Calculated properties

Within r2SCAN, tetragonal Sr$_{2}$Au$_{4}$In$_{3}$Ga [P$\bar{4}$m2] is found to have a Ga 4s PDOS per atom integrated over occupied states of 1.4, an E$_{F}$-referenced center of mass of the occupied Ga 4s partial DOS of -6.01 eV, a Ga 4p PDOS per atom integrated over occupied states of 2.4 and an E$_{F}$-referenced center of mass of the occupied Ga 4p partial DOS of -2.82 eV.

Within r2SCAN, tetragonal SmIr$_{2}$Si$_{2}$ [P4/nmm] is found to have a Sm 5d PDOS per atom integrated over occupied states of 2.2, an E$_{F}$-referenced center of mass of the occupied Sm 5d partial DOS of -2.95 eV, an Ir 5d PDOS per atom integrated over occupied states of 8.1, an E$_{F}$-referenced center of mass of the occupied Ir 5d partial DOS of -3.43 eV, a Si 3p PDOS per atom integrated over occupied states of 2.7 and an E$_{F}$-referenced center of mass of the occupied Si 3p partial DOS of -4.21 eV.

Within r2SCAN, orthorhombic Mg$_{4}$NiIn [Immm] is found to have a Ni 3d PDOS per atom integrated over occupied states of 9.1, an E$_{F}$-referenced center of mass of the occupied Ni 3d partial DOS of -1.82 eV, an In 5s PDOS per atom integrated over occupied states of 1.7, an E$_{F}$-referenced center of mass of the occupied In 5s partial DOS of -5.71 eV, an In 5p PDOS per atom integrated over occupied states of 3.7 and an E$_{F}$-referenced center of mass of the occupied In 5p partial DOS of -2.38 eV.

Within r2SCAN+U, NaMnF4 [P21/c] is found to have a Mn 3d PDOS per atom integrated over occupied states of 4.7, a VBM-referenced center of mass of the occupied Mn 3d partial DOS of -3.59 eV, a F 2p PDOS per atom integrated over occupied states of 5.7 and a VBM-referenced center of mass of the occupied F 2p partial DOS of -3.62 eV.

SnWO4 [P213] was studied in r2SCAN, where its O 2p PDOS per atom integrated over occupied states equals 4.8 and its VBM-referenced center of mass of the occupied O 2p partial DOS equals -3.22 eV.

orthorhombic YSc$_{2}$Zn [Immm] was studied in r2SCAN, where its Y 4d PDOS per atom integrated over occupied states equals 2.4, its E$_{F}$-referenced center of mass of the occupied Y 4d partial DOS equals -1.27 eV, its Sc 3d PDOS per atom integrated over occupied states equals 1.9, its E$_{F}$-referenced center of mass of the occupied Sc 3d partial DOS equals -0.83 eV, its Zn 3d PDOS per atom integrated over occupied states equals 9.9 and its E$_{F}$-referenced center of mass of the occupied Zn 3d partial DOS equals -7.10 eV.

Within r2SCAN, cubic Ba$_{2}$LaAsO$_{6}$ [Fm$\bar{3}$m] is found to have a Ba 5p PDOS per atom integrated over occupied states of 5.9, a VBM-referenced center of mass of the occupied Ba 5p partial DOS of -10.98 eV, a La 5d PDOS per atom integrated over occupied states of 1.5, a VBM-referenced center of mass of the occupied La 5d partial DOS of -2.77 eV, a La 4f PDOS per atom integrated over occupied states of 0.3 and a VBM-referenced center of mass of the occupied La 4f partial DOS of -1.59 eV.

Within r2SCAN, Co2NbSn [Fm-3m] is found to have a Sn 5p PDOS per atom integrated over occupied states of 3.1 and an E$_{F}$-referenced center of mass of the occupied Sn 5p partial DOS of -4.81 eV.

tetragonal Cs$_{2}$PtBr$_{2}$F$_{4}$ [I4/mmm] was studied in r2SCAN+rVV10, where its F 2p PDOS per atom integrated over occupied states equals 5.6 and its VBM-referenced center of mass of the occupied F 2p partial DOS equals -3.50 eV.

hexagonal SrNiCu [P$\bar{6}$m2] was studied in r2SCAN, where its Ni 3d PDOS per atom integrated over occupied states equals 9.1, its E$_{F}$-referenced center of mass of the occupied Ni 3d partial DOS equals -1.21 eV, its Cu 3d PDOS per atom integrated over occupied states equals 9.8 and its E$_{F}$-referenced center of mass of the occupied Cu 3d partial DOS equals -3.04 eV.

trigonal LaMnCrO$_{6}$ [P$\bar{3}$1c] was studied in r2SCAN+U, where its La 5d PDOS per atom integrated over occupied states equals 1.0, its VBM-referenced center of mass of the occupied La 5d partial DOS equals -3.42 eV, its La 4f PDOS per atom integrated over occupied states equals 0.2, its VBM-referenced center of mass of the occupied La 4f partial DOS equals -2.31 eV, its Mn 3d PDOS per atom integrated over occupied states equals 4.8 and its VBM-referenced center of mass of the occupied Mn 3d partial DOS equals -4.09 eV.

Within r2SCAN, monoclinic Mo$_{2}$Rh$_{3}$Pt$_{3}$ [Pm] is found to have a Mo 4d PDOS per atom integrated over occupied states of 5.1, an E$_{F}$-referenced center of mass of the occupied Mo 4d partial DOS of -3.47 eV, a Rh 4d PDOS per atom integrated over occupied states of 8.2, an E$_{F}$-referenced center of mass of the occupied Rh 4d partial DOS of -3.20 eV, a Pt 5d PDOS per atom integrated over occupied states of 8.8 and an E$_{F}$-referenced center of mass of the occupied Pt 5d partial DOS of -4.29 eV.

orthorhombic W$_{3}$CrB$_{3}$ [Cmcm] was studied in r2SCAN, where its W 5d PDOS per atom integrated over occupied states equals 4.9, its E$_{F}$-referenced center of mass of the occupied W 5d partial DOS equals -4.05 eV, its Cr 3d PDOS per atom integrated over occupied states equals 5.2, its E$_{F}$-referenced center of mass of the occupied Cr 3d partial DOS equals -2.68 eV, its B 2p PDOS per atom integrated over occupied states equals 2.6 and its E$_{F}$-referenced center of mass of the occupied B 2p partial DOS equals -5.51 eV.

Within r2SCAN+U, TlHgUBr6 [P-31c] is found to have a U 5f PDOS per atom integrated over occupied states of 2.7, a VBM-referenced center of mass of the occupied U 5f partial DOS of -1.85 eV, a Br 4p PDOS per atom integrated over occupied states of 5.2 and a VBM-referenced center of mass of the occupied Br 4p partial DOS of -2.47 eV.

monoclinic In$_{3}$SnBi$_{2}$ [C2/c] was studied in r2SCAN+rVV10, where its In 5s PDOS per atom integrated over occupied states equals 1.5, its E$_{F}$-referenced center of mass of the occupied In 5s partial DOS equals -4.57 eV, its In 5p PDOS per atom integrated over occupied states equals 1.6, its Sn 5s PDOS per atom integrated over occupied states equals 1.6, its E$_{F}$-referenced center of mass of the occupied Sn 5s partial DOS equals -6.69 eV and its Sn 5p PDOS per atom integrated over occupied states equals 2.4.

monoclinic AmTiO$_{3}$Cl [C2/m] was studied in r2SCAN, where its Am 6d PDOS per atom integrated over occupied states equals 1.2, its VBM-referenced center of mass of the occupied Am 6d partial DOS equals -4.47 eV, its Am 5f PDOS per atom integrated over occupied states equals 6.2, its VBM-referenced center of mass of the occupied Am 5f partial DOS equals -0.70 eV, its Ti 3d PDOS per atom integrated over occupied states equals 1.9 and its VBM-referenced center of mass of the occupied Ti 3d partial DOS equals -4.75 eV.

CsAuPSeS2 [C2/m] was studied in r2SCAN+rVV10, where its Cs 5p PDOS per atom integrated over occupied states equals 6.0, its VBM-referenced center of mass of the occupied Cs 5p partial DOS equals -7.47 eV, its Au 5d PDOS per atom integrated over occupied states equals 9.6, its VBM-referenced center of mass of the occupied Au 5d partial DOS equals -3.07 eV, its P 3p PDOS per atom integrated over occupied states equals 3.0 and its Se 4p PDOS per atom integrated over occupied states equals 4.6.

Within r2SCAN, orthorhombic K$_{3}$B$_{3}$O$_{4}$(OH)$_{4}$·2H$_{2}$O [Cmc2$_{1}$] is found to have an O 2p PDOS per atom integrated over occupied states of 5.0 and a VBM-referenced center of mass of the occupied O 2p partial DOS of -2.90 eV.

tetragonal TiTa$_{5}$Ir$_{2}$ [P$\bar{4}$m2] was studied in r2SCAN, where its Ti 3d PDOS per atom integrated over occupied states equals 2.9, its E$_{F}$-referenced center of mass of the occupied Ti 3d partial DOS equals -1.68 eV, its Ta 5d PDOS per atom integrated over occupied states equals 4.0, its E$_{F}$-referenced center of mass of the occupied Ta 5d partial DOS equals -2.40 eV, its Ir 5d PDOS per atom integrated over occupied states equals 7.8 and its E$_{F}$-referenced center of mass of the occupied Ir 5d partial DOS equals -3.54 eV.

rhombohedral Ba$_{3}$LaScS$_{6}$ [R$\bar{3}$c] was studied in r2SCAN+rVV10, where its Ba 5p PDOS per atom integrated over occupied states equals 6.0, its VBM-referenced center of mass of the occupied Ba 5p partial DOS equals -11.76 eV, its La 5d PDOS per atom integrated over occupied states equals 1.9, its La 4f PDOS per atom integrated over occupied states equals 0.2, its VBM-referenced center of mass of the occupied La 4f partial DOS equals -0.98 eV and its Sc 3d PDOS per atom integrated over occupied states equals 1.6.

Within r2SCAN, orthorhombic Ca$_{3}$Zn$_{2}$Al$_{9}$ [Immm] is found to have a Zn 3d PDOS per atom integrated over occupied states of 9.9, an E$_{F}$-referenced center of mass of the occupied Zn 3d partial DOS of -7.84 eV, an Al 3p PDOS per atom integrated over occupied states of 2.6 and an E$_{F}$-referenced center of mass of the occupied Al 3p partial DOS of -3.10 eV.

Within r2SCAN+U, trigonal La$_{3}$NiAl$_{2}$O$_{9}$ [P321] is found to have a La 5d PDOS per atom integrated over occupied states of 1.1, an E$_{F}$-referenced center of mass of the occupied La 5d partial DOS of -3.19 eV, a La 4f PDOS per atom integrated over occupied states of 0.2, an E$_{F}$-referenced center of mass of the occupied La 4f partial DOS of -2.26 eV, a Ni 3d PDOS per atom integrated over occupied states of 8.0 and an E$_{F}$-referenced center of mass of the occupied Ni 3d partial DOS of -3.72 eV.

Within r2SCAN+rVV10, NaLa2CuS4 [Cmcm] is found to have a La 5d PDOS per atom integrated over occupied states of 1.9, a La 4f PDOS per atom integrated over occupied states of 0.2, a VBM-referenced center of mass of the occupied La 4f partial DOS of -1.66 eV, a Cu 3d PDOS per atom integrated over occupied states of 9.7, a VBM-referenced center of mass of the occupied Cu 3d partial DOS of -1.53 eV and a S 3p PDOS per atom integrated over occupied states of 4.8.

Within r2SCAN+rVV10, triclinic C$_{12}$H$_{13}$ClN$_{2}$OS [P$\bar{1}$] is found to have a N 2p PDOS per atom integrated over occupied states of 3.5, a VBM-referenced center of mass of the occupied N 2p partial DOS of -5.81 eV, a S 3p PDOS per atom integrated over occupied states of 4.4, a VBM-referenced center of mass of the occupied S 3p partial DOS of -1.10 eV, a Cl 3p PDOS per atom integrated over occupied states of 5.1 and a VBM-referenced center of mass of the occupied Cl 3p partial DOS of -3.35 eV.

Within r2SCAN+U, Fe2F5·2H2O [C2/c] is found to have a F 2p PDOS per atom integrated over occupied states of 5.7 and a VBM-referenced center of mass of the occupied F 2p partial DOS of -5.30 eV.

hexagonal Na3TmSi2O7 [P6_3, hexagonal] was studied in r2SCAN, where its Tm 5d PDOS per atom integrated over occupied states equals 1.2, its VBM-referenced center of mass of the occupied Tm 5d partial DOS equals -2.55 eV, its Si 3p PDOS per atom integrated over occupied states equals 0.9, its VBM-referenced center of mass of the occupied Si 3p partial DOS equals -3.51 eV, its O 2p PDOS per atom integrated over occupied states equals 5.2 and its VBM-referenced center of mass of the occupied O 2p partial DOS equals -1.94 eV.

orthorhombic YAuSnSe$_{3}$ [Pnma] was studied in r2SCAN+rVV10, where its Se 4p PDOS per atom integrated over occupied states equals 4.6 and its VBM-referenced center of mass of the occupied Se 4p partial DOS equals -2.89 eV.

Within r2SCAN+rVV10, Ba3AgN [P63/mmc] is found to have a Ba 5p PDOS per atom integrated over occupied states of 6.0, an E$_{F}$-referenced center of mass of the occupied Ba 5p partial DOS of -14.13 eV, an Ag 4d PDOS per atom integrated over occupied states of 9.9, an E$_{F}$-referenced center of mass of the occupied Ag 4d partial DOS of -4.59 eV, a N 2p PDOS per atom integrated over occupied states of 4.7 and an E$_{F}$-referenced center of mass of the occupied N 2p partial DOS of -2.28 eV.

Within r2SCAN, monoclinic Ag$_{5}$GaAl$_{6}$ [C2/m] is found to have an Ag 4d PDOS per atom integrated over occupied states of 9.7, an E$_{F}$-referenced center of mass of the occupied Ag 4d partial DOS of -5.80 eV, a Ga 4s PDOS per atom integrated over occupied states of 1.2, an E$_{F}$-referenced center of mass of the occupied Ga 4s partial DOS of -6.17 eV, a Ga 4p PDOS per atom integrated over occupied states of 2.2 and an E$_{F}$-referenced center of mass of the occupied Ga 4p partial DOS of -4.35 eV.

monoclinic ferric titanate (Fe$_{2}$TiO$_{5}$) [C2/c] was studied in r2SCAN+U, where its Fe 3d PDOS per atom integrated over occupied states equals 5.7, its VBM-referenced center of mass of the occupied Fe 3d partial DOS equals -5.44 eV, its Ti 3d PDOS per atom integrated over occupied states equals 1.9, its VBM-referenced center of mass of the occupied Ti 3d partial DOS equals -3.47 eV, its O 2p PDOS per atom integrated over occupied states equals 5.1 and its VBM-referenced center of mass of the occupied O 2p partial DOS equals -2.69 eV.

Within r2SCAN+rVV10, rhombohedral RbBiIn$_{2}$I$_{6}$ [R3] is found to have a Rb 4p PDOS per atom integrated over occupied states of 6.0, a VBM-referenced center of mass of the occupied Rb 4p partial DOS of -11.59 eV, a Bi 6s PDOS per atom integrated over occupied states of 2.0, a VBM-referenced center of mass of the occupied Bi 6s partial DOS of -11.49 eV, a Bi 6p PDOS per atom integrated over occupied states of 2.3 and an In 5s PDOS per atom integrated over occupied states of 1.9.

Within r2SCAN, hexagonal Zr$_{4}$BiSbP$_{2}$ [P$\bar{6}$m2] is found to have a Sb 5s PDOS per atom integrated over occupied states of 1.5, an E$_{F}$-referenced center of mass of the occupied Sb 5s partial DOS of -9.61 eV, a Sb 5p PDOS per atom integrated over occupied states of 3.6, an E$_{F}$-referenced center of mass of the occupied Sb 5p partial DOS of -2.82 eV, a P 3p PDOS per atom integrated over occupied states of 3.7 and an E$_{F}$-referenced center of mass of the occupied P 3p partial DOS of -4.06 eV.